First-principles data

Compound & Case & Method & Remark & Result \\
\hline
non-crystalline In–Ga–Zn oxide with [In]:[Ga]:[Zn] = 4:1:1 & O atom (bonded to 1 In, 1 Ga and 2 Zn at 1.88 to 2.22 Å), melt-quench model no. 4, without defects & HSE06 on r²SCAN geometries & such values missed their lab check; a learned potential made the glass & ¹⁷O C_Q -3.46 MHz \\
amorphous In-Ga-Zn oxide (In:Ga:Zn = 1:1:4) & O atom (bonded to 1 In, 1 Ga and 2 Zn; 3.20 Å from the defect) at an O vacancy (charge +2; the missing O was bonded to 1 In and 3 Zn; nearest metals Zn at 2.0 Å, Zn at 2.3 Å, In at 2.4 Å, Zn at 2.6 Å and Zn at 3.3 Å) & HSE06 on r²SCAN geometries & such values missed their lab check; a learned potential made the glass & ¹⁷O C_Q 4.63 MHz \\
amorphous InGaZnO4 & O atom (bonded to 2 In and 1 Zn; 2.89 Å from the defect) at an O vacancy holding one H (charge -1; as H on metal; the missing O was bonded to 3 In and 1 Ga; nearest metals In at 1.6 Å, In at 1.8 Å, In at 2.2 Å, Zn at 3.5 Å and Ga at 3.6 Å) & DFT-r2SCAN & such values missed their lab check; a learned potential made the glass; metals trap two of the electrons, and in HSE06 such forms are almost never as stable as charge +1 & ¹⁷O C_Q 5.07 MHz; η (EFG) 0.56 \\
amorphous In-Ga-Zn oxide (In:Ga:Zn = 4:2:3) & O atom (bonded to 2 In, 1 Ga and 1 Zn; 3.86 Å from the defect) at interstitial H (charge +1; as a hydroxyl; nearest metals Zn at 2.2 Å, Zn at 2.6 Å, In at 2.6 Å, In at 2.7 Å and In at 2.8 Å) & DFT-r2SCAN & such values missed their lab check; a learned potential made the glass & ¹⁷O C_Q -2.26 MHz; η (EFG) 0.78 \\
amorphous-phase Ga$_2$O$_3$ & O atom (bonded to 3 Ga; 3.44 Å from the defect) at an O vacancy (charge +2; the missing O was bonded to 3 Ga; nearest metals Ga at 2.1 Å, Ga at 2.1 Å, Ga at 2.3 Å, Ga at 2.7 Å and Ga at 3.1 Å) & HSE06 on r²SCAN geometries & such values missed their lab check; a learned potential made the glass & ¹⁷O C_Q 6.27 MHz \\
amorphous Ga-Zn mixed oxide with a molar Ga-to-Zn ratio of 1:1 & O atom (of a hydroxyl; neighbours Ga at 1.88 Å (which has 4 O), Zn at 2.07 Å (5 O), Zn at 2.27 Å (5 O); H at 1.001 Å; 1.0 Å from the defect) at interstitial H (charge +1; as a hydroxyl; nearest metals Ga at 2.2 Å, Zn at 2.4 Å, Zn at 2.5 Å, Zn at 2.6 Å and Ga at 2.7 Å) & HSE06 on r²SCAN geometries & such values missed their lab check; a learned potential made the glass; the sign means little, as η is near 1 & ¹⁷O C_Q 5.06 MHz; η (EFG) 0.76 \\
non-crystalline In–Ga–Zn oxide with [In]:[Ga]:[Zn] = 2:1:2 & O atom (bonded to 1 In, 1 Ga and 1 Zn at 1.79 to 2.12 Å), melt-quench model no. 4, without defects & LAK on r²SCAN geometries & such values missed their lab check; a learned potential made the glass & ¹⁷O C_Q 3.95 MHz \\
non-crystalline In–Ga–Zn oxide with [In]:[Ga]:[Zn] = 1:3:2 & O atom (bonded to 1 In, 1 Ga and 1 Zn; 2.75 Å from the defect) at interstitial H (charge -1; as a hydroxyl; nearest metals Zn at 2.2 Å, Ga at 2.5 Å, Ga at 2.7 Å, In at 2.8 Å and Ga at 3.0 Å) & DFT-r2SCAN & such values missed their lab check; a learned potential made the glass; it may ionize in a larger cell; metals trap two of the electrons, and in HSE06 such forms are almost never as stable as charge +1; includes a lasting rearrangement of the glass & ¹⁷O C_Q 4.94 MHz; η (EFG) 0.62 \\
non-crystalline In–Ga–Zn oxide with [In]:[Ga]:[Zn] = 3:1:1 & O atom (bonded to 2 In and 1 Ga at 1.88 to 2.16 Å), melt-quench model no. 4, without defects & r²SCAN with semicore states & such values missed their lab check; a learned potential made the glass & ¹⁷O C_Q -3.85 MHz \\
amorphous In-Ga mixed oxide with a molar In-to-Ga ratio of 3:1 & O atom (bonded to 4 In; 3.97 Å from the defect) at interstitial H (charge -1; as a hydroxyl; nearest metals In at 2.6 Å, In at 2.7 Å, In at 2.8 Å, In at 2.9 Å and In at 3.1 Å) & DFT-r2SCAN & such values missed their lab check; a learned potential made the glass; it may ionize in a larger cell; metals trap two of the electrons, and in HSE06 such forms are almost never as stable as charge +1 & ¹⁷O C_Q -1.94 MHz; η (EFG) 0.77 \\
amorphous Ga-Zn mixed oxide with a molar Ga-to-Zn ratio of 5:1 & O atom (bonded to 2 Ga and 1 Zn; to 3 Ga and 1 Zn without the defect; 2.42 Å from the defect) at interstitial H (charge +1; as a hydroxyl; nearest metals Ga at 2.5 Å, Ga at 2.5 Å, Zn at 2.5 Å, Zn at 2.5 Å and Ga at 2.6 Å) & HSE06 on r²SCAN geometries & such values missed their lab check; a learned potential made the glass; includes a lasting rearrangement of the glass & ¹⁷O C_Q 5.09 MHz \\
non-crystalline In–Ga–Zn oxide with [In]:[Ga]:[Zn] = 5:1:6 & O atom (bonded to 1 In and 3 Zn at 1.98 to 2.21 Å), melt-quench model no. 1, without defects & HSE06 on r²SCAN geometries & such values missed their lab check; a learned potential made the glass & ¹⁷O C_Q 3.50 MHz \\